We ran r2SCAN meta-GGA on ZrCu2Ge (P6_3/mmc) and found that its bulk resistivity at room temperature is 29.0 micro-ohm cm.

When Sn4S5 (I4/m) (+2.4% biaxial strain in the (110) plane, other dimensions held) is calculated with PET-OMAD-S (machine-learned potential), the min. optical phonon freq. at Γ (imag. as negative) is 51.47 cm⁻¹.